DFT results

Within r²SCAN, Sn$_5$In$_2$Ba$_5$ [C2/m] is found to have an indium electric field gradient (V$_{zz}$) of -8.31 ×10²¹ V/m², an In quadrupolar asymmetry parameter η$_Q$ of 0.79, an absolute value of the nuclear quadrupole coupling constant of indium of 155 MHz and a highest nuclear quadrupole resonance frequency of indium of 24.5 MHz.
TiHfSc$_2$As$_4$ [P2/m] was studied in r²SCAN, where its E$_{form}$ equals -1.32 eV/atom.